Calculated properties

Compound	Symmetry	Case	Functional	Remark	Largest local magnetic moment (spin contribution) [Bohr magnetons]	observed
(100)-oriented monoclinic CaMnF6 surface	C2/m	3.9 Å film	DFT-PBEsol	doubtful: the result may have an error that comes from the set-up or the analysis	2.419	-
cubic CmO	Fm-3m	-	WC	not the ground state	6.318	-
hexagonal SrCo2Zn3	P6/mmm	neutral strontium vacancy, 36-atom cell	DFT-r2SCAN	-	1.625	-
monoclinic Rb5SrK2Zn4Ge4	Cm	far pair	PBEsol+D3(BJ)	-	0.000	-
wolframite-type ZnWO4	-	phosphorus incorporated on the zinc sublattice, 1 in 8	r²SCAN+rVV10	doubtful: differences from other cells or methods may come from unequal k-meshes, smearings or other settings	0.408	-
(11-20)-oriented rhombohedral CsCrSe2 surface	R-3m	7.7 Å film	HISS	-	3.345	-
tetragonal TaFe4Al3	P4/mmm	neutral aluminum vacancy (next to 5 Al, 8 Fe and 1 Ta), 32-atom cell	DFT-PBEsol	doubtful	1.811	-
perovskite SrFeO3	-	-	r²SCAN+rVV10	-	3.256	ordered moment 2.7 μB (cubic perovskite, for Fe, spiral order, near-stoichiometric oxygen)
(010)-oriented monoclinic TiTaO4 surface	P21/c	9.4 Å film	DFT-r2SCAN	-	0.701	-
(100)-oriented orthorhombic ErMnO3 surface	Pnma	8.2 Å film	DFT-PBEsol	doubtful	2.867	-
EuIrAl4Si2	P4/mmm	Mn substituting for Ir, 1 in 4	DFT-HSE06	-	6.916	-
CaCo2B2N	I4/mmm	(100) surface, 3.4 Å film	HSE12s	-	1.945	-
(11-20)-oriented rhombohedral CrWN2 surface	R3m	8.5 Å film	HISS	not the ground state	3.353	-
Co2Se3	-	(0001) film, about 10 Å thick, with Fe for the outermost Co	rVV10	doubtful: a label or description may not fit the structure that was computed	1.031	-
low-pressure Mg3BN3	-	chromium incorporated on the magnesium sublattice (4-fold site), 1 in 18	DFT-r2SCAN	doubtful	3.057	-
trigonal In3Al3P4As2	P3m1	neutral phosphorus vacancy (site 3 of 4), 36-atom cell	DD-PBE0	-	0.073	-